DFT results

A surface Zn atom (bonded to 4 O, and to O of the adsorbate; 2.5 Å below the adsorbate-free surface's top heavy atom) beside reacted CO (turned into CHO2 (with OH from the slab, on In and Zn)) on a-InGaZnO4 with OH coverage of 6.9 nm⁻² (at a coverage of 0.86/nm²) was studied in r2SCAN ΔSCF on r2SCAN+rVV10 geometries (remark: its lab check passed, but had no case like this; one small patch, and a learned potential made the glass; the surface is metastable, as it has a lower form; its calibration, in a metal, may not carry over; other products may be lower), where its Zn 2p3/2 binding energy (referenced to the vacuum level of the adsorbate-free surface, calibrated to one measured line) equals 1025.93 eV.